Calculated properties

Crystal; Case; Theory; Remark; Schottky barrier for electrons Φ_Bn (P away from the contact) [eV]; Electron injection barrier at the electrode to which the polarization points [eV]; p-type Schottky barrier with polarisation pointing away from the interface [eV]; Depth of the valence-band maximum below the electrode Fermi level (P toward the interface) [eV]
a shorted capacitor of polar (Pca21) Hf0.5Zr0.5O2 (001) between Si-ended CoSi2(001) electrodes; 6 cation planes thick, ordered alloy, fluorite-type CoSi2 strained to fit the film, abrupt single-domain model, polarization counted from cubic fluorite; RPBE on r²SCAN+rVV10 geometries; "the same calculation in HSE06 missed its lab check; the electrode is strained by up to 5.1%; the film is so thin that its interfaces distort its middle"; 1.37; 1.31; 2.82; 2.89
a shorted capacitor of polar (Pca21) HfO2 (001) between RhAl(110) electrodes; 8 cation planes thick, CsCl-type RhAl strained to fit the film, abrupt single-domain model, polarization counted from cubic fluorite; PBEsol on r²SCAN+rVV10 geometries; the same calculation in HSE06 missed its lab check; 1.77; 2.12; 2.65; 2.30